## zinc-blende GaAs (No. 216), Zr on the Ga site, charge 0, spin 1/2, about D2 symmetry, nucleus: As with 4 Ga at 2.44 to 2.45 Å, 6.22 Å from the atom with the most spin, mean of 4 alike
r2SCAN on HSE06 geometries results
remark: another electronic state than HSE06's
quadrupole coupling constant e²qQ/h of ⁷⁵As: -5.93 MHz
local spin population from Voronoi analysis: 0.005 electrons